We ran PBEsol on r²SCAN+rVV10 geometries on a free-standing (100) slab of antipolar orthorhombic (Pbca) Hf0.5Zr0.5O2 with 6 cation layers (indexed on a 10.0 × 5.2 × 5.1 Å cell, Hf and Zr in alternate planes, with 1 NH3 taken up on each face per 27 Å² cell) (remark: not checked against measurements) and found that its E_surf (mean of both faces, relative to the crystal and free NH3 at 0 K) is 0.93 J m-2, its relative energy ΔE taking the bulk m-phase (P21/c) and isolated NH3 at 0 K as zero is 296.0 meV per cation and its parent bulk phase energy with the monoclinic (P21/c) bulk set to zero is 40.9 meV per cation.
We ran HSE06 on r²SCAN+rVV10 geometries on a free-standing (001) slab of polar orthorhombic (Pca21) HfO2 with 4 cation layers (polar axis c, 1×2 cell, with 1 × (O²⁻ added on the positive face and O²⁻ taken off on the negative face) per 52 Å² cell) (remark: not checked against measurements; it may have no barrier to the lower form; only metastable) and found that its E_surf (mean of both faces) is 1.94 J m-2, its total energy relative to the bulk m-phase (P21/c) is 864.6 meV per cation and its vacuum level difference between the polar faces (positive minus negative) is -0.90 eV.